First-principles data

## m-ZrO2, iridium atom occupying a zirconium lattice site, net spin 1 μB at charge -4 and 0 μB at charge -5
r²SCAN results
remark: it has rearranged away from the named sites; one charge is never the lowest (negative U); this method missed its lab check
transition level above valence band (-4/-5): 3.55 eV
transition level below conduction band (-4/-5): 0.61 eV

## otherwise clean Si0.25Ge0.75(001)-2×1, band of the Si-H stretch of SiH bonded to two Ge and Si (2 modes per cell) at the reacting site before the step H* + H* → H2(g) (at the two atoms of one dimer (Si-H and Si-H)), 2.5 nm² cell
GGA-PBEsol results
remark: not checked against measurements; rough, from few k-points
infrared intensity (per cell, summed over both in-plane directions): 27 km/mol

## amorphous HfO2 with 6.7 OH per nm², Si atom (bonded to 3 Cl and Si) of intact adsorbed Si2Cl6, coverage 0.84 per nm²
HSE06 ΔSCF on r²SCAN+rVV10 geometries results
remark: not checked against measurements; one small patch, and a learned potential made the glass; at best metastable, as a reacted form is lower
core-level Si 2p3/2 binding-energy shift (relative to Si bonded to 3 Cl and Si in gaseous Si2Cl6): -2.68 eV

## elementary step Si2H6_ad → 2 SiH3_ad on Rh(211) with a Cl precoverage of 5.6 × 10¹⁴ atoms/cm², 1.07 nm² cell
harmonic transition-state theory on optB88-vdW//rev-vdW-DF2 results
remark: the same calculation in rev-vdW-DF2 missed its lab check on clean surfaces' barriers; an adsorbed state may be short-lived; the path may rise further; only an estimate, as no saddle converged
log10 of the backward rate constant in s⁻¹ (300 °C, per site at unit coverages): -16.0

## bilayer of ZrSSe (Se-Zr-S from the bottom) on GaSe sliding from AbbA BcA to AbbA CaB stacking, sites lettered from the bottom, anions in capitals, strained to a common lattice
DFT-LDA results
remark: not checked against measurements
peak interlayer shear stress (out of AbbA BcA stacking): 448 MPa

## extra Si atom at an interstitial site near the SiO2/Si3N4 interface, 2.3 Å into the amorphous Si3N4 from interface 1, bonded to 2 N at charge +2, bonded to 1 N + 3 Si at charge -2
TASK results
remark: one site in one model; includes a wider rearrangement of the stack; the same calculation in HSE06 missed its lab check
transition level above valence band of amorphous Si3N4 (0/-1): 2.34 eV

## (101)-oriented alpha-cristobalite SiO2 with a silanol number of 4.9 OH/nm2 (all single silanols), reaction Y-O-H* + SiH(NMe2)3 → Y-O-SiH(NMe2)2* + HNMe2 (next cycle's ligand exchange; following O-H* + YCp3 → O-Y(C5H5)2* + CpH and then O-Y(C5H5)2* + H2O → O-Y(C5H5)(OH)* + CpH and then O-Y(C5H5)(OH)* + H2O → O-Y(OH)2* + CpH; the grafted Y is bonded to three O and one OH of the surface), 1.63 nm² cell
transition-state theory on HSE06-D3(BJ)//r²SCAN+rVV10 with a ωB97M-V cluster correction results
remark: r2SCAN+rVV10 missed its lab check on barriers; a barrierless path may exist; a higher saddle may lie on the way; a surface group had already gained or lost an atom, unlike in the equation; the reference surface relaxed to a lower form; the starting fragment isn't quite the equation's
log10 of the rate constant of crossing the barrier in s⁻¹ (from the adsorbed state, 100 °C): -3.9
log10 of the rate constant of crossing the barrier in s⁻¹ (from the adsorbed state, 200 °C): -0.7
log10 of the rate constant of crossing the barrier in s⁻¹ (from the adsorbed state, 300 °C): 1.4
log10 of the rate constant of crossing the barrier in s⁻¹ (from the adsorbed state, 400 °C): 2.8

## CH3CH(CH3)OH* → CH3CH(CH3)O* + H* on Ru(0001) with 3.1 nm⁻² of preadsorbed N,N'-dimethylacetamidinate, 1.59 nm² cell, Me-amd: N,N'-dimethylacetamidinate
rev-vdW-DF2 results
remark: this method missed its lab check on clean surfaces' barriers
activation barrier from the adsorbed reactant: 0.73 eV
energy of the transition state relative to the gas-phase reactant: 0.34 eV

## RuCl4* → RuCl3* + Cl* on H-precovered, Al-terminated RuAl(100) (16.7 H/nm²), 1.07 nm² cell
harmonic transition-state theory on RPBE//rev-vdW-DF2 results
remark: the layer rearranges into a higher form than its reference, and a lower one may exist; any barrier to entering the layer is left out; may be too fast, as any rise to the separated fragments isn't counted
log10 of the reaction probability per collision from the gas (300 °C, if the layer doesn't block it): 0.0

## amorphous oxide of Ga and Zn in the atomic ratio 2:1, O atom (bonded to 2 Ga and 1 Zn; 2.80 Å from the defect) at an O vacancy holding one H (charge -1; as H on metal; the missing O was bonded to 3 Ga; nearest metals Ga at 1.5 Å, Ga at 2.0 Å, Zn at 2.7 Å, Ga at 2.8 Å and Zn at 3.4 Å)
r²SCAN results
remark: not checked against measurements; a learned potential made the glass; metals trap two of the electrons; without the cell's charged background, about 0.2 eV higher per unit of positive charge; with the core hole its sign may differ
initial-state O 1s binding-energy shift (relative to its element's mean in the defect-free film): 0.00 eV
initial-state O 1s binding-energy shift (relative to the same atom without the defect): -0.02 eV

## AlAs (F-43m), (111) surface, 19.7 Å slab, relaxed in the 1×1 cell, cut between atomic planes 2.46 Å apart, with Al outermost on one side and As on the other, on the side cut with Al outermost, for the Al atom 0.70 Å below the outermost atom
r²SCAN results
remark: may depend on the slab's thickness
outward displacement from the bulk site: -1.31 Å
lateral displacement from the bulk site: 0.00 Å
Bader charge: 1.66 e
shortest Al-As distance: 2.421 Å
atomic magnetic moment: 0.07 μB

## Au(111) (clean surface), ordered monolayer of the alcohol C12H26O (R-OH → RO* + ½ H2, R = dodecyl), 3.92 molecules per nm², 2 per cell
rev-vdW-DF2 results
remark: this kind of calculation missed its lab check; such tilts were far too large; without the herringbone reconstruction
mean tilt of the tails from the surface normal: 48 degrees

## Zr (P63/mmc), W_Zr at an edge ⟨a⟩ dislocation with a prismatic glide plane, Burgers vector 1/3⟨11-20⟩, line along [0001], glide plane (1-100), one defect per 10.2 Å of line
GGA-PBEsol results
remark: the same calculation in r2SCAN missed its lab check in other metals
binding energy to the dislocation (positive if they attract): 0.89 eV

## near-interfacial Si-site C in the SiO2/4H-SiC(11-20) system, 2.3 Å into the 4H-SiC from interface 1, at a site bonded to 4 C
r²SCAN results
remark: one site in one model; shallow levels aren't counted
stable charge across the gap of 4H-SiC: 0.00 e

## bare tetragonal SrTiO3(001), SrO-ended, ordered monolayer of the thiol C6H6S (R-SH → RS* + H*, R = phenyl, H* on a surface anion), 2.2 molecules per nm², 2 per cell
rev-vdW-DF2 results
remark: this kind of calculation missed its lab check
monolayer thickness (from the uncoated surface's top atom to the molecules', not counting H): 3.3 Å

## BiSbTe3 (P2/m), Sr on Bi's site, an ordered alloy
r²SCAN+rVV10 results
distance from the Sr atom to its nearest neighbour, Te (charge -1): 3.22 Å
displacement of the Sr atom from the lattice site (charge -1): 0.04 Å

## aqueous cleavage of the Si-Si bond of SiH(OH)-Si on an edge of a ten-atom cage cut from silicon and capped with H, as on a (100) face (a cluster model of silicon) by acid hydrolysis with H3O⁺, 3 further explicit waters, etchant at 1 mol/L, direct path with no adduct
ωB97M-V/C-PCM//B3LYP-D4 results
remark: this method missed its lab check; probably too high, as the hydronium must stay beside the bond
Gibbs energy barrier at 25 °C (largest rise from the reactants or any minimum reached first): 156.5 kJ/mol
log10 of the Eyring rate per bond in s⁻¹ (25 °C, 1 mol/L of etchant): -14.6

## BN (F-43m), complex formed by a carbon atom occupying a boron lattice site and a carbon atom occupying a boron lattice site, charge +1, spin 1/2, about Cs symmetry, nucleus: C with 4 N at 1.42 to 1.52 Å, part of the defect, 2.85 Å from the atom with the most spin
PBEsol on HSE06 geometries results
isotropic ¹³C hyperfine coupling a: -5.92 MHz
axial ¹³C hyperfine coupling b (A∥ = a + 2b): -1.02 MHz
net spin on the atom (in its Voronoi cell): 0.009 electrons

## clean Al(100) + 18.9 F/nm², recoil ejection of F from the surface, kick along the outward normal to the F atom, which has 1 F-Al bond to the surface and lies 0.01 Å below the highest atom, 1.27 nm² cell at 0 K
r²SCAN results
remark: this method missed its lab check on differences between elements' cohesive energies
frozen-atom removal energy (to take neutral F far away with every atom frozen): 7.22 eV

## substitutional Sn at the Si site 5.1 Å below the Si/Ti-terminated Ti5Si3(0001) surface
rev-vdW-DF2 results
height of Sn above the clean surface's top atoms: -5.08 Å
displacement of Sn from the lattice site: 0.05 Å
distance from Sn to the nearest Ti: 2.66 Å
distance from Sn to the nearest Si: 3.00 Å
Bader charge of Sn: -1.32 e
largest displacement of a host atom: 0.19 Å

## reaction Cu(Cp)* → Cu* + (Cp)* on Al/Cu-terminated θ-CuAl2(101)
rev-vdW-DF2 results
remark: this method puts whole depositions too far uphill
reaction energy (each species adsorbed separately): 0.09 eV

## reaction WH2Cp2* → WH2(Cp)* + (Cp)* on W(110)
harmonic transition-state theory on rev-vdW-DF2 results
remark: this method missed its lab check on barriers; an adsorbate's ring lies on the surface, and has nearly left its metal; the barrier may be too low, as DFT didn't follow the whole path; the barrier may be far too high, as the path may not begin at the reactant's lowest pose; it probably has a faster way to split
log10 of the forward rate constant in s⁻¹ (200 °C): 8.0
log10 of the forward rate constant in s⁻¹ (300 °C): 8.8
log10 of the forward rate constant in s⁻¹ (400 °C): 9.4

## Ge, complex formed by bismuth on a lattice site and phosphorus on a lattice site, at the measured lattice, charge 0
r²SCAN results
Bader charge of Ge (mean over 3 atoms 2.6 Å from the defect's centre): 0.15 e
Bader charge of Ge (mean over 3 atoms 3.9 Å from the defect's centre): -0.05 e
Bader charge of Ge (mean over 2 atoms 4.0 Å from the defect's centre): 0.00 e
Bader charge of Ge (mean over 3 atoms 4.3 Å from the defect's centre): 0.03 e
Bader charge of Ge (mean over 3 atoms 4.9 Å from the defect's centre): 0.01 e
Bader charge of Ge (mean over 3 atoms 6.4 Å from the defect's centre): -0.02 e

## GaP, complex formed by a zinc atom occupying a gallium lattice site and interstitial hydrogen, charge -1, spin 1/2, about Cs symmetry, nucleus: Ga with 4 P at 2.36 Å, 3.89 Å from the atom with the most spin
DD-PBE0 on HSE06 geometries results
remark: this charge is never the stable one
net spin on the atom (in its Voronoi cell): 0.020 electrons

## reaction Ni(CH2CHCH2)(Cp)* → Ni(CH2CHCH2)* + (Cp)* on Si-terminated NiSi2(111) precovered with 5.2 I per nm², 1.15 nm² cell
optB88-vdW//rev-vdW-DF2 results
remark: the same calculation in rev-vdW-DF2 missed its lab check on clean surfaces' barriers; DFT didn't follow the whole path; it binds differently on the clean surface; the clean surface's value is doubtful
energy of the transition state less that on the clean surface, both relative to the gas: 1.22 eV

## pyridine adsorbed on fluorinated bixbyite In2O3(111), with 10.1 F per nm², coverage 0.56 per nm², intact
rev-vdW-DF2//r²SCAN+rVV10 results
remark: not checked against measurements; one of several forms of this termination
adsorption energy (negative if bound): -1.53 eV

## gas-phase dissociation GaMe2(tBu) → GaMe2 + tBu
CCSD(T)//ωB97X-D3(BJ) results
remark: not checked against measurements
bond dissociation energy at 0 K: 2.86 eV

## a shorted capacitor of wurtzite Al0.67Sc0.33N (0001) between Pt(111) electrodes, 8 cation planes thick, ordered alloy with zigzag chains of the rarer cation, fcc Pt strained to fit the film, abrupt single-domain model, with Ga in place of all the outermost cations at its top interface, polarized away from the top interface, planes counted from the interface that the polarization points away from
r²SCAN+rVV10 results
remark: not checked against measurements
mean cation Bader charge in cation plane 1: 1.60 e
mean cation Bader charge in cation plane 2: 2.24 e
mean cation Bader charge in cation plane 3: 2.24 e
mean cation Bader charge in cation plane 4: 2.24 e
mean cation Bader charge in cation plane 5: 2.24 e
mean cation Bader charge in cation plane 6: 2.24 e

## Au_3/(2×1)-O/Mo(110) (θ_O = 0.5 ML, O at 3-fold hollow sites), unreacted with the surface
RPBE results
remark: the same calculation in r2SCAN+rVV10 missed its lab check
energy of the heaped or upright form less the flat-lying form: 0.33 eV

## amorphous indium gallium zinc oxide with an atomic ratio of In:Ga:Zn = 3:2:1, O atom (bonded to 3 In and 1 Ga; 3.09 Å from the defect) (the lower in coupling of 2 such) at interstitial H (charge +1; as a hydroxyl; nearest metals Ga at 2.4 Å, In at 2.6 Å, Ga at 2.7 Å, Ga at 3.1 Å and Ga at 3.2 Å)
HSE06 on r²SCAN geometries results
remark: such values missed their lab check; a learned potential made the glass; includes a lasting rearrangement of the glass
quadrupole coupling C_Q of ¹⁷O: -0.76 MHz

## La on Ta's site in a stack of amorphous SiO2 between TaN(001) electrodes with 4.0 more O per nm², in the electrode's outer plane at interface 1, at a site bonded to 5 N + 1 O, 8.0×10¹³ per cm²
LAK results
remark: one site in one model; includes another atom's leaving its site; not checked against measurements
formation energy at the electrode's Fermi level (against double hcp La and bcc Ta): -2.43 eV

## a Ge dangling bond (backed by two Ge and one O) with added SH near the interface of HfO2 on Ge(001), 0.3 Å into the Ge from interface 2, the lower (001) face of Ge against HfO2
HISS results
remark: one site in one model; the site was built around H, so may be tight; a lower structure may be missing; a nearby site is lower; a lower state of another sort isn't counted; not checked against measurements
binding energy (positive if bound) relative to a free SH radical (charge 0 before and after): 1.58 eV
binding energy (positive if bound) relative to a free SH radical (Fermi level at mid-gap of Ge): 1.39 eV
binding energy (positive if bound) relative to a free SH radical (Fermi level at the CBM of Ge): 0.93 eV